Simulation summary

We ran transition-state theory on HSE06-D3(BJ)//r2SCAN+rVV10 with a CCSD(T) cluster correction on the etch step (*CH2)SiF(CH3)2 + HF(g) → *CH3 + SiF2(CH3)2(g) (HF breaking the last Si-C back bond) on SiO₂(101) surface in the α-cristobalite phase with a silanol number of 4.9 OH/nm² (single silanols) (computational cell spanning 1.63 nm² in the surface plane) (remark: r2SCAN+rVV10 missed its lab check on barriers) and found that its base-10 logarithm of the reaction rate in s⁻¹ per unoccupied site, starting from the gaseous reactant at 1 Torr and 25 °C is -21.8, its base-10 logarithm of the reaction rate in s⁻¹ per unoccupied site, starting from the gaseous reactant at 1 Torr and 250 °C is -11.2, its base-10 logarithm of the reaction rate in s⁻¹ per unoccupied site, starting from the gaseous reactant at 1 Torr and 600 °C is -5.5, its log10 of the rate constant in s⁻¹ for passage from the adsorbed state through the TS at 25 °C is -16.0 and its log10 of the rate constant in s⁻¹ for passage from the adsorbed state through the TS at 250 °C is -3.8.